Computed values

Formula & Symmetry & Method & Result & observed \\
\hline
Rb$_{2}$P$_{3}$ & Fmmm & HSE06 with spin-orbit coupling & calculated energy gap 1.35 eV & - \\
Hg$_{2}$SbF$_{7}$ & Cmcm & r2SCAN+D4 & enthalpy of formation -2.09 eV atom⁻¹ & - \\
AlO(OH) & R3m & r²SCAN & enthalpy of formation -2.48 eV atom⁻¹ & AlO(OH) (boehmite, Cmcm): formation enthalpy = -987.4 kJ/mol (298 K) \\
Rb$_{2}$Li$_{4}$Zn$_{2}$Te$_{7}$ & P2/m & r2SCAN+rVV10 & enthalpy of formation -0.86 eV atom⁻¹ & - \\
K3TaTe2Se2 & Fmm2 & r2SCAN+rVV10 & magnetic moment per atom 0.00 μ_B/atom & - \\
CuSe2 & R-3m & GGA-PBEsol & magnetic moment per atom 0.00 μ_B/atom & - \\
TlSeH & I4/m & r²SCAN & enthalpy of formation -0.23 eV atom⁻¹ & - \\
TiO2 & P-31m & r2SCAN+rVV10 & decomposition energy (negative if stable) 80 meV atom⁻¹ & - \\
hexagonal TiB$_{2}$ & - & r²SCAN & phonon-limited resistivity at room temperature along the most conductive direction (r2SCAN) 6.21 uOhm cm; ρ$_{max}$/ρ$_{min}$ over crystal directions in r2SCAN 1.28; r2SCAN electron-phonon resistivity at 77 K in the Ziman approximation 0.18 uOhm cm; r2SCAN relative temperature coefficient of the electron-phonon resistivity, d(ln ρ)/dT, at room temperature 0.55 % per K; Drude mean free time of electrons at room temperature from the r2SCAN functional 51.6 fs; plasma energy ħω_p (r2SCAN) 3.76 eV & - \\
InTa2S4 & Pmm2 & r2SCAN+rVV10, from the Fermi surface & average plasma frequency ω$_{p}$ 2.18 eV & - \\
CaPt$_{2}$Al$_{2}$ & I4/mmm & GGA-PBEsol & cell volume per atom 18.5 Å³ per atom & - \\
LiHgB$_{3}$O$_{6}$ & C2/m & a learned potential, on a structure that the potential relaxed and DFT didn't & mean atomic volume of the structure optimised with a machine-learned potential and not with DFT 13.56 Å³ per atom; formation energy from a machine-learning potential on its own relaxed structure without DFT relaxation -2.238 eV atom⁻¹; ΔE$_{MLIP}$ vs. competing phases (MLIP-relaxed, not DFT-relaxed) 78 meV atom⁻¹ & - \\